First-principles data

Co(CO3)F (space group C2/c) by r²SCAN+U+rVV10 → magnetic moment 0.00 μB per atom